hydroxylated monoclinic ZrO2 (-111) facet with 4.5 μ-OH groups per nm², surface Zr atom (bonded to 6 O, and to N of the adsorbate; 1.3 Å below the adsorbate-free surface's top heavy atom) beside intact adsorbed SiMe2(NMe2)2, adsorption density 0.75 nm⁻²; PBEsol ΔSCF on r2SCAN+rVV10 geometries (remark: its lab check passed, but had no case like this; a bond of the surface opens; less sure for a transition metal in a compound); zirconium 3d5/2 core-electron binding energy shift (ΔCEBE) from the same level in the substrate: 0.17 eV